First-principles data

ordered Ta₀.₅Nb₀.₅As₀.₅P₀.₅(010) (Pc), film thickness 4.8 Å
functional: PBE
surface formation energy: 1.6 J/m²

Ta₂O₅ (tantalum(V) oxide) (Cmmm), (110) facet, film thickness 3.7 Å
functional: LDA
electron affinity χ: 4.2 eV
measured: Ta2O5 (phase not stated): electron affinity = 3.3 eV

WMoSe2Te2 (P-6m2), neutral Mo-on-W antisite, under -0.75% of biaxial strain in the (0001) plane (on the ordered crystal's own axes), 24-atom cell
functional: HSE03
remark: doubtful: the step to a band edge, which was taken from another method's bands, may not hold here
calculated largest spacing between adjacent energy levels near the Fermi level: 0.807 eV
calculated highest occupied to lowest unoccupied eigenvalue gap: 0.807 eV

YCoO₃ (yttrium orthocobaltite) (R3̄c), (112̄0) facet, film thickness 10.7 Å
functional: PBEsol
electron affinity χ: 5.1 eV

MoSe2, V substituting for Mo in a sheet, 25% V
functional: SCAN
total spin magnetic moment of the cell: 1 Bohr magnetons
maximum site-projected spin moment: 0.761 Bohr magnetons

CsCu₂I₃ (Cmcm)
functional: HSE06
calculated largest spacing between adjacent energy levels near the Fermi level: 3.193 eV
calculated highest occupied to lowest unoccupied eigenvalue gap: 3.193 eV

alpha-quartz silicon dioxide(0001) (P3₂21), film thickness 9.1 Å
functional: PBEsol
electron affinity χ: 4.7 eV
measured: SiO2 (phase not stated): electron affinity = 0.9 eV

RuO₂ (ruthenium oxide) (Pa3̄), Nᵢ× center, 24-atom simulation cell, O-rich chemical potentials
functional: MACE-MPA-0 (machine-learned potential)
E_form: 4.0 eV